Compound; Symmetry; System; Method; Remark; Result
HgPb3Te4; #1; -; r2SCAN; doubtful; m_h* (harmonic average over directions) 0.190 m₀
S6SnTiZr; #163; -; MS-PBEl; -; m_h* (harmonic average over directions) 0.824 m₀
CaRb2SnTe4; #121; -; AK13; doubtful; m_h* (harmonic average over directions) 1.366 m₀
Ge2Rb2Se5; #14; -; HSE06; doubtful; m_h* (harmonic average over directions) 6.042 m₀
Br4Cl2CsLiTe; #5; at 8 GPa; r2SCAN; -; m_h* (harmonic average over directions) 0.780 m₀
Ga3N6Sc2Y; #8; -; PBEsol; -; m_h* (harmonic average over directions) 0.716 m₀
As2SSe2; #166; -; r2SCAN+D3(BJ); -; m_h* (harmonic average over directions) 0.448 m₀
AuBa2P; #160; -; r2SCAN; doubtful; m_h* (harmonic average over directions) 4.653 m₀
MgO4Sr; #5; under biaxial strain of +1.5% in the (100) plane; AM05; -; m_h* (harmonic average over directions) 1.871 m₀
CeFN; #166; cell parameters taken from ThNF; r2SCAN; -; "m_h* (harmonic average over directions) 1.563 m₀; Voigt–Reuss–Hill shear modulus 43.19 GPa; VRH-averaged elastic modulus E 105.6 GPa; elastic tensor component C11 142.4 GPa; elastic tensor component C12 46.01 GPa"
ordered Cd0.5Zn0.5Se0.75Te0.25; #5; under biaxial strain of +0.5% in the (001) plane; PBEsol; -; "m_h* (harmonic average over directions) 0.157 m₀; energy relative to the unstrained structure 0.221 meV per atom; direction-averaged in-plane stress σ_ip (positive for tension) 0.362 GPa"
Cl5Sb; #14; at 3 GPa; rVV10; -; m_h* (harmonic average over directions) 2.333 m₀
AlAsO4; #20; under biaxial strain of -3% in the (001) plane; r2SCAN; -; "m_h* (harmonic average over directions) 2.535 m₀; energy relative to the unstrained structure 4.755 meV per atom; direction-averaged in-plane stress σ_ip (positive for tension) -1.391 GPa"
ordered In0.2Ga0.2Al0.6Sb; #8; under biaxial strain of -0.8% in the (001) plane; r2SCAN; -; "m_h* (harmonic average over directions) 0.160 m₀; energy relative to the unstrained structure 1.116 meV per atom; direction-averaged in-plane stress σ_ip (positive for tension) -0.728 GPa"
Ba3O4Sn; #38; -; r2SCAN; -; "m_h* (harmonic average over directions) 0.735 m₀; median photon energy hν for optical transitions 7.114 eV"
BaLi4Sb2; #166; -; LDA; -; m_h* (harmonic average over directions) 0.307 m₀